Calculated properties

compound & space group & system & method & remark & relative energy taking the R3m atomic ordering with 20% unlike-species pairs as zero [meV per atom] \\
\hline
Pb4SSe2Te & R3m & R3m order with 30% unlike pairs & GFN1-xTB (tight binding) & - & 0.618 \\
rhombohedral W2S3Se & R3m & R3m order with 15% unlike pairs & r²SCAN+D3(BJ) & - & 1.185 \\
rhombohedral magnesium mercury zinc sulfide Mg2HgZnS4 & R3m & R3m order with 10% unlike pairs & PET-OMat-S (machine-learned potential) & - & -0.162 \\
rhombohedral scandium indium aluminum nitride ScIn2Al2N5 & R3m & R3m order with 30% unlike pairs & HSE06 hybrid DFT & doubtful: it includes the strain energy of another functional's geometry & -4.234 \\